PdIr2 (space group I4/mmm), neutral V_Ir defect, Pd-rich environment, 27 atoms per supercell by GGA-PBE -> E_f 1.49 eV
diindium pentatelluride (space group Cmc2_1) by r2SCAN+D3(BJ) -> unit-cell parameter a 4.325 Å, b 16.65 Å, unit-cell edge length c 13.66 Å, ρ 5.857 g/cm3, ⟨d_NN⟩ 2.814 Å, avg. interlayer spacing 6.831 Å
orthorhombic magnesium silicon nitride (010) surface, 12.9 Å thin film by GGA-PBEsol -> E_vac − E_VBM 5.53 eV
ordered Rb0.5K0.5Cl (space group R-3m) by rSCAN -> calculated electronic band gap 5.71 eV
Zn3Cd2S4Se (space group R3m) by PET-MAD-S 1.6 (machine-learned potential) -> C44 19.05 GPa, Voigt-Reuss-Hill Poisson ratio ν_VRH 0.338, polycrystalline P-wave velocity 4.529 km/s, transverse sound velocity v_t of the polycrystalline aggregate 2.239 km/s, Debye temperature derived from elastic moduli 265.2 K
SnGeO4 (space group Cmmm), (010) surface, 13.1 Å film by GGA-PBEsol -> EA 6.51 eV
C40 tantalum disilicide (0001) surface, 11.0 Å thin film by GGA-PBE -> work function 4.19 eV; vs observed: TaSi2 (P6222): work function = 4.71 eV (298 K)
Mg4ZnO5 (space group Immm), F substituting for O (site 1 of 3), 1 in 25 by GGA-PBEsol -> unit-cell parameter a 3.009 Å, b 4.234 Å, unit-cell edge length c 15.08 Å, mean dopant-site bond length (CN = 6) 2.244 Å, ΔV/V (per-atom volumes) 1.883 %